DFT (r2SCAN) gives a Zr<sub>5</sub>Bi(010) slab in Cmmm, no. 65 a surface energy σ of 1.13 J/m^2.
r2SCAN+rVV10 predicts that a CrSe<sub>7</sub>F<sub>48</sub>(01-12) slab in R-3, no. 148 (no spin) has a surface energy σ of 0.11 J/m^2.
DFT (r2SCAN) predicts that the (10-14) surface of Rb3SnBr6 in R-3 has a surface energy σ of 0.12 J/m^2.
DFT (r2SCAN) gives a WNi<sub>6</sub>Zn(001) slab in Cmmm, no. 65 a surface energy σ of 2.30 J/m^2.
DFT (r2SCAN) predicts that a Mg<sub>4</sub>TeO<sub>7</sub>(210) slab in F-43m, no. 216 (remark: may be polar) has a surface energy σ of 0.98 J/m^2.
DFT (r2SCAN) predicts that a CoAl<sub>31</sub>(111) slab in Pm-3m, no. 221 (no spin) has a surface energy σ of 0.95 J/m^2.
DFT (r2SCAN) predicts that a TbNiGe<sub>2</sub>(111) slab in Cmcm, no. 63 (no spin) has a surface energy σ of 1.23 J/m^2.
DFT (r2SCAN) predicts that a BiIn<sub>3</sub>Te<sub>2</sub>(110) slab in I4/mmm, no. 139 has a surface energy σ of 0.25 J/m^2.
DFT (r2SCAN) gives a Zr<sub>5</sub>TaN<sub>6</sub>(10-1) slab in C2/m, no. 12 a surface energy σ of 1.50 J/m^2.
r2SCAN+rVV10 gives the (1-10) surface of In2SiS3 in P-1 a surface energy σ of 0.24 J/m^2.
DFT (r2SCAN) gives the (112) surface of Li2PrGe2 in I4/mmm a surface energy σ of 0.94 J/m^2.
DFT (r2SCAN) gives a Ti<sub>4</sub>Ni<sub>4</sub>Ge<sub>7</sub>(101) slab in I4/mmm, no. 139 (no spin) a surface energy σ of 1.51 J/m^2.